Crystal	Symmetry	Case	Theory	Remark	Result
low quartz (O$_{2}$Si)	-	H interstitial complexed with a missing Si atom (H$_{\mathrm{i}}$–v$_{\mathrm{Si}}$), charge -2, spin 1/2, about C1 symmetry, nucleus: O with 1 H at 1.40 Å and 1 Si at 1.55 Å, 2.77 Å from the atom with the most spin	PBEsol on HSE06 geometries	-	isotropic ¹⁷O hyperfine coupling a -6.11 MHz; axial ¹⁷O hyperfine coupling b (A∥ = a + 2b) -7.66 MHz; quadrupole coupling eQVzz/h of ¹⁷O -2.43 MHz; net spin on the atom (in its Voronoi cell) 0.048 electrons
α-Al2O3	R-3c	interstitial N, charge +1, spin 1, about C1 symmetry, nucleus: O with 4 Al at 1.85 to 2.00 Å, 2.34 Å from the atom with the most spin	hybrid DFT (HSE06)	a lower, rearranged state exists; the ground state is unsure	isotropic ¹⁷O hyperfine coupling a -8.02 MHz; axial ¹⁷O hyperfine coupling b (A∥ = a + 2b) -4.02 MHz; quadrupole coupling eQVzz/h of ¹⁷O 2.08 MHz; field-gradient asymmetry η 0.56; net spin on the atom (in its Voronoi cell) 0.043 electrons; net s spin on the atom (in its PAW sphere) 0.002 electrons
monoclinic HfO2	P21/c	P on Hf's site, charge 0, spin 1/2, about C1 symmetry, nucleus: O with 1 P at 1.57 Å and 2 Hf at 2.21 to 2.29 Å, 1.57 Å from the atom with the most spin	hybrid DFT (HSE06)	this charge is never the stable one	isotropic ¹⁷O hyperfine coupling a -46.8 MHz; axial ¹⁷O hyperfine coupling b (A∥ = a + 2b) -15.1 MHz; quadrupole coupling eQVzz/h of ¹⁷O -6.04 MHz; field-gradient asymmetry η 0.33; net spin on the atom (in its Voronoi cell) 0.082 electrons; net s spin on the atom (in its PAW sphere) 0.006 electrons
InGaZnO4	P2/m	Al on Zn's site next to a vacancy of Zn, Ga and Zn ordered in rows, charge 0, spin 1/2, about C1 symmetry, nucleus: O with 2 Ga at 1.87 to 2.17 Å and 2 Zn at 2.04 Å, 2.49 Å from the atom with the most spin	hybrid DFT (HSE06)	this charge is never the stable one	isotropic ¹⁷O hyperfine coupling a -15.8 MHz; axial ¹⁷O hyperfine coupling b (A∥ = a + 2b) -17.3 MHz; quadrupole coupling eQVzz/h of ¹⁷O -3.22 MHz; field-gradient asymmetry η 0.31; net spin on the atom (in its Voronoi cell) 0.096 electrons; net s spin on the atom (in its PAW sphere) 0.003 electrons